the product complex of the gas-phase ligand exchange AlHF2 + SiH4 → AlH2F + SiH3F, singlet by r²SCAN-D4//ωB97X-D3(BJ) (remark: not checked against measurements) => enthalpy relative to the separated reactants at 298 K 9.1 kJ mol⁻¹
clean Si(001)-2×1, with its top two layers of Ge, band of the Ge-H stretch of GeH bonded to three Ge (one mode per cell) at the reacting site after the step AsH3(g) → AsH2* + H* (at the two atoms of one dimer (bare Ge and bare Ge)), cell area 2.4 nm² by r²SCAN+rVV10 (remark: the product may have lower forms) => mean bond distance of the stretching bonds 1.538 Å, longitudinal Cartesian force constant between the bonded atoms 15.3 eV/Å²